Calculated properties

Crystal & Space group & experiment & Method & Static ε$_r$ \\
\hline
hexagonal Y2O2S & P-3m1 & static permittivity = 18 (approximate value) & PBE & 15 \\
orthorhombic CsO$_3$Cl & Pnma, orthorhombic & - & PBEsol & 5 \\